First-principles data

alpha-quartz silicon dioxide, native O interstitial paired with a Sn substitutional on Si, charge +2, spin 1, about C1 symmetry, nucleus: O with 2 Si at 1.57 to 1.65 Å, 3.43 Å from the atom with the most spin
functional: HSE06 hybrid DFT
¹⁷O Fermi contact term: -3.83 MHz
¹⁷O dipolar hyperfine coupling T (A∥ = a_iso + 2T): -1.62 MHz
oxygen-17 quadrupole coupling constant (QCC): -5.05 MHz
asymmetry parameter η: 0.33
site spin magnetisation (Voronoi-cell integration): 0.016 electrons
local s-channel spin population (PAW-sphere projection): 0.001 electrons

HfO2 in Pca21, vacancy of O, charge +1, spin 1/2, on the O site with 3 Hf at a mean 2.10 Å, about C1 symmetry, nucleus: O with 3 Hf at 2.05 to 2.14 Å, 3.24 Å from the atom with the most spin, mean of 2 alike
functional: DD-PBE0 on HSE06 geometries
remark: the electron may be partly the host's own
¹⁷O Fermi contact term: -12.4 MHz
¹⁷O dipolar hyperfine coupling T (A∥ = a_iso + 2T): -3.65 MHz
oxygen-17 quadrupole coupling constant (QCC): 1.18 MHz
site spin magnetisation (Voronoi-cell integration): 0.049 electrons

alpha-aluminium oxide, Al vacancy, charge 0, spin 3/2, about C3 symmetry, nucleus: O with 3 Al at 1.76 to 1.86 Å, 2.81 Å from the atom with the most spin, mean of 3 alike
functional: DD-PBE0 on HSE06 geometries
remark: the ground state is unsure
¹⁷O Fermi contact term: -1.01 MHz
¹⁷O dipolar hyperfine coupling T (A∥ = a_iso + 2T): -1.22 MHz
oxygen-17 quadrupole coupling constant (QCC): 2.85 MHz
site spin magnetisation (Voronoi-cell integration): 0.018 electrons